## Th2CuAgAsPO2 (space group #6), superlattice with 2/2 periodicity
r2SCAN results
ρ: 9.408 g/cm3
⟨d_NN⟩: 2.461 Å
lattice parameter a: 7.938 Å
cell length b: 3.964 Å
cell length c: 8.676 Å
conventional unit cell angle β: 90.01 deg

## BeGa2Te4 (space group #82)
HSE06 results
ρ: 5.451 g/cm3
⟨d_NN⟩: 2.515 Å
lattice parameter a: 5.839 Å
cell length c: 11.77 Å
average distance d_avg from Ga to the 4 nearest atoms: 2.639 Å

## CsRbCu2SSe (space group Amm2), 1 + 1 superlattice
HSE06 results
ρ: 3.664 g/cm3
⟨d_NN⟩: 2.624 Å
lattice parameter a: 5.182 Å
cell length b: 5.302 Å
cell length c: 15.06 Å
average distance d_avg from Cs to the 9 nearest atoms: 3.720 Å

## TaPtSe4 (space group #164), superlattice with 1/1 periodicity
r2SCAN+D3(BJ) results
ρ: 8.605 g/cm3
⟨d_NN⟩: 2.551 Å
lattice parameter a: 3.605 Å
cell length c: 11.86 Å
average distance d_avg from Pt to the 6 nearest atoms: 2.489 Å
average distance d_avg from Ta to the 6 nearest atoms: 2.613 Å

## FeCo2Pt2Pd3 (space group #107), superlattice with 1/1 periodicity
PBEsol results
ρ: 13.70 g/cm3
⟨d_NN⟩: 2.587 Å
lattice parameter a: 3.790 Å
cell length c: 14.90 Å
average distance d_avg from Pt to the 12 nearest atoms: 2.730 Å
average distance d_avg from Co to the 12 nearest atoms: 2.603 Å

## ordered Mn2CoSn0.5Si0.5 (space group #115), superlattice with 1/1 periodicity
PBEsol results
remark: doubtful
ρ: 8.530 g/cm3
⟨d_NN⟩: 2.442 Å
lattice parameter a: 4.008 Å
cell length c: 5.869 Å
average distance d_avg from Sn to the 8 nearest atoms: 2.566 Å
average distance d_avg from Si to the 8 nearest atoms: 2.407 Å

## zinc carbodiimide (space group #166)
HSE06 results
ρ: 4.048 g/cm3
⟨d_NN⟩: 1.465 Å
lattice parameter a: 3.269 Å
cell length c: 14.02 Å
average distance d_avg from Zn to the 6 nearest atoms: 2.191 Å

## W4BC (space group Pca21), 2 + 2 superlattice
r2SCAN results
ρ: 16.45 g/cm3
⟨d_NN⟩: 2.124 Å
lattice parameter a: 6.120 Å
cell length b: 9.459 Å
cell length c: 5.288 Å
average distance d_avg from C to the 6 nearest atoms: 2.126 Å

## ordered Hf0.5Zr0.5O2 (space group #6), superlattice with 1/1 periodicity
HSE06 results
ρ: 8.234 g/cm3
⟨d_NN⟩: 2.071 Å
lattice parameter a: 3.762 Å
cell length b: 3.453 Å
cell length c: 5.182 Å
conventional unit cell angle β: 90.22 deg

## Cr2Ru2Fe2InGa (space group P-4m2), 1 + 1 superlattice
PBEsol results
ρ: 9.674 g/cm3
⟨d_NN⟩: 2.536 Å
lattice parameter a: 4.160 Å
cell length c: 5.975 Å
average distance d_avg from Ga to the 8 nearest atoms: 2.512 Å
average distance d_avg from In to the 8 nearest atoms: 2.611 Å

## Hf2NiCu3AlGa (space group #156), superlattice with 3/3 periodicity
r2SCAN results
ρ: 9.950 g/cm3
⟨d_NN⟩: 2.516 Å
lattice parameter a: 4.140 Å
cell length c: 23.71 Å
average distance d_avg from Al to the 6 nearest atoms: 2.488 Å
average distance d_avg from Ga to the 6 nearest atoms: 2.490 Å

## Fe3Co2Ir2Cu (space group #99), superlattice with 1/1 periodicity
PBEsol results
ρ: 12.75 g/cm3
⟨d_NN⟩: 2.455 Å
lattice parameter a: 4.056 Å
cell length c: 5.808 Å
average distance d_avg from Ir to the 12 nearest atoms: 2.663 Å
average distance d_avg from Co to the 12 nearest atoms: 2.574 Å